{"compound": "In-Ga-Zn oxide (amorphous, 2:1:1 metal atomic ratio)", "system": "Zn atom (bonded to 4 O; 2.26 Å from the defect) at interstitial H (charge -1; as a hydroxyl; nearest metals Ga at 2.2 Å, Zn at 2.3 Å, In at 2.4 Å, In at 3.0 Å and In at 3.0 Å)", "method": "HSE06 on r²SCAN geometries", "remark": "such values missed their lab check; a learned potential made the glass; it may ionize in a larger cell; metals trap two of the electrons, and in HSE06 such forms are almost never as stable as charge +1", "quadrupole coupling C_Q of ⁶⁷Zn [MHz]": 17.0}
{"compound": "Al(CH3CH(CH2)CH3)(Me-amd) adsorbed on Al/Cu-terminated η2-CuAl(001) (axes b < c < a)", "system": "Me-amd: N,N'-dimethylacetamidinate", "method": "rev-vdW-DF2", "shortest bond from adsorbate Al to surface Cu [Å]": 2.42, "shortest bond from adsorbate Al to surface Al [Å]": 2.89, "shortest bond from adsorbate N to surface Al [Å]": 1.98, "shortest bond from adsorbate C to surface Al [Å]": 2.08, "longest Al-C bond length within the adsorbate [Å]": 2.53, "longest C-C bond length within the adsorbate [Å]": 1.54}
{"compound": "saturated AlN(10-10) with one Al–OH bond per topmost Al and one N–H bond per topmost N", "system": "those unreacted N-H bonds that were held in place (6 per cell) around the step O-H* + Hf(NMe2)4 → O-Hf(NMe2)3* + HNMe2, cell covering 0.9 square nanometres", "method": "finite-field PBEsol", "remark": "not checked against measurements; each bond is taken as a local mode", "summed infrared intensity of their stretches (before the step, field normal to the surface) [km/mol]": 123}
{"compound": "rutile SnO2", "space_group": "P42/mnm", "system": "N on O's site next to Nb on Sn's site, in its lowest form at each charge", "method": "DD-r²SCAN", "remark": "the pair may not be bound; not checked against measurements", "relaxation volume (charge +1, Fermi level at the valence band top) [Å³]": 1.3, "relaxation volume (charge +1, Fermi level at the conduction band bottom) [Å³]": 9.9}
{"compound": "transition state no. 3 for the H3PO4-aided aqueous hydrolysis of the Si-O bond in the SiO2 cluster model Si(OSiH3)2Cl-OSiH3", "system": "3 further explicit waters, etchant at 1 mol/L, associative path; at this point: Si-O breaks", "method": "B3LYP-D4/C-PCM", "Si-O distance (bond to the leaving group) [Å]": 2.296, "magnitude of the imaginary frequency [cm-1]": 126}
{"compound": "bilayer of ZrSSe (S-Zr-Se from the bottom) on PtSe2 in AbC CaB stacking", "system": "bottom-up stacking notation, uppercase anions, strained into a commensurate 1×1 cell", "method": "HSE06-D3(BJ) on r²SCAN+rVV10 geometries", "remark": "not checked against measurements; sensitive to the layer spacing, which this method didn't relax", "energy relative to AbC AbC stacking [meV per unit cell]": 154.30}
{"compound": "diamond cubic Si", "space_group": "Fd-3m", "system": "In on Si's site next to interstitial Ni, net spin 1 μB at charge 0 and 0 μB at charge -1, in a metastable form at charge 0", "method": "HISS", "remark": "such values missed their lab check", "vertical photoionization energy (electron release from charge -1) [eV]": 1.01, "vertical emission energy if radiative (hole capture at charge -1) [eV]": 0.41, "vertical photoionization energy (hole release from charge 0) [eV]": 1.37}
{"compound": "cubic diamond (carbon)", "system": "substitutional Co dopant, charge -1, spin 1, about C3v symmetry, nucleus: C with 4 C at 1.53 to 1.55 Å, 3.86 Å from the atom with the most spin, mean of 3 alike", "method": "HSE06", "isotropic ¹³C hyperfine coupling a [MHz]": 4.65, "axial ¹³C hyperfine coupling b (A∥ = a + 2b) [MHz]": 0.62, "net spin on the atom (in its Voronoi cell) [electrons]": 0.008, "net s spin on the atom (in its PAW sphere) [electrons]": 0.001, "net p spin on the atom (in its PAW sphere) [electrons]": 0.004}